Computed values

r²SCAN+U gives Al3CrO6 (P-31c) a magnetic moment per atom of 0.00 μB per atom.

r2SCAN gives Si<sub>5</sub>Sr<sub>3</sub>Tm<sub>2</sub> (P2<sub>1</sub>/m) (remark: 4f moments left out; the magnetic order is undecided) a magnetic moment per atom of 0.05 μB per atom.

r2SCAN predicts that Mo<sub>4</sub>Si (Pccm) has a magnetic moment per atom of 0.00 μB per atom.

r²SCAN+rVV10 gives VCu2Bi (P4/mmm) a magnetic moment per atom of 0.00 μB per atom.

r²SCAN+U gives CoO<sub>6</sub>Pd<sub>2</sub>Zr (Cm) a magnetic moment per atom of 0.00 μB per atom.

r2SCAN predicts that N<sub>5</sub>SiW<sub>3</sub> (R3m) has a magnetic moment per atom of 0.00 μB per atom.

r²SCAN+rVV10 gives Mn5S8 (F-43m) a magnetic moment per atom of 0.69 μB per atom.

r²SCAN+rVV10 gives Zr2O4(CO2) (P-1) a magnetic moment per atom of 0.00 μB per atom.

r²SCAN+rVV10 predicts that Te<sub>3</sub>YZr<sub>2</sub> (Pmm2) (remark: the magnetic order is undecided) has a magnetic moment per atom of 0.01 μB per atom.

r²SCAN+rVV10 predicts that Fr<sub>5</sub>InTe<sub>4</sub> (I222) has a magnetic moment per atom of 0.00 μB per atom.

r2SCAN predicts that BaNiTe<sub>3</sub> (Pm-3m) (remark: the magnetic order is undecided) has a magnetic moment per atom of 0.00 μB per atom.

r²SCAN+U gives Cr<sub>8</sub>CsF<sub>48</sub>MgSc<sub>7</sub> (R3m) (remark: the magnetic order is undecided) a magnetic moment per atom of 0.00 μB per atom.

r2SCAN predicts that Ca<sub>6</sub>LiN<sub>6</sub>Ni<sub>5</sub> (P2/m) has a magnetic moment per atom of 0.00 μB per atom.

r2SCAN gives B<sub>3</sub>CuNb<sub>5</sub> (I4/mcm) (remark: the magnetic order is undecided) a magnetic moment per atom of 0.04 μB per atom.

r2SCAN gives C<sub>20</sub>FeTaTi<sub>18</sub> (I4/m) (remark: the magnetic order is undecided) a magnetic moment per atom of 0.00 μB per atom.

r2SCAN gives Ba2CuO2(BO3) (C2/m) a magnetic moment per atom of 0.00 μB per atom.

r2SCAN predicts that B<sub>3</sub>Ni<sub>5</sub> (Amm2) has a magnetic moment per atom of 0.00 μB per atom.

r²SCAN+rVV10 predicts that Ga<sub>3</sub>P<sub>2</sub>Rh (I-4m2) has a magnetic moment per atom of 0.00 μB per atom.

r2SCAN predicts that VCo3 (Pm-3m) has a magnetic moment per atom of 0.46 μB per atom.

r2SCAN predicts that CrFeLaMnN<sub>4</sub> (Cc) has a magnetic moment per atom of 0.25 μB per atom.

r2SCAN gives C<sub>2</sub>CoTi<sub>4</sub> (Cmcm) a magnetic moment per atom of 0.00 μB per atom.

r²SCAN+rVV10 predicts that MoO<sub>7</sub>RhTa (P2<sub>1</sub>) has a magnetic moment per atom of 0.00 μB per atom.

r2SCAN predicts that Rh2PdAlSi2 (P212121) has a magnetic moment per atom of 0.00 μB per atom.

r²SCAN+rVV10 predicts that Br<sub>2</sub>GeSr<sub>3</sub> (Immm) has a magnetic moment per atom of 0.00 μB per atom.

r2SCAN gives Fe2Co3Sn (P-3m1) a magnetic moment per atom of 1.83 μB per atom.

r2SCAN gives Ni2Pd3Cu (P4/mmm) (remark: the magnetic order is undecided) a magnetic moment per atom of 0.43 μB per atom.

PBEsol gives Co<sub>2</sub>PdS<sub>4</sub> (Imma) a magnetic moment per atom of 0.00 μB per atom.

r²SCAN+U gives O<sub>6</sub>TaTi<sub>2</sub> (P-42<sub>1</sub>m) a magnetic moment per atom of 0.11 μB per atom.

r2SCAN predicts that CuMgO2 (C2) has a magnetic moment per atom of 0.00 μB per atom.

r2SCAN predicts that H<sub>3</sub>LiO<sub>5</sub>S (Pna2<sub>1</sub>) has a magnetic moment per atom of 0.00 μB per atom.

r2SCAN predicts that BaMgSe<sub>6</sub>Sn<sub>2</sub> (C2/m) has a magnetic moment per atom of 0.00 μB per atom.

r²SCAN+U+rVV10 gives Cu<sub>7</sub>Ni<sub>2</sub>H<sub>6</sub>Si<sub>12</sub>CO<sub>38</sub> (P-1) (remark: the magnetic order is undecided) a magnetic moment per atom of 0.14 μB per atom.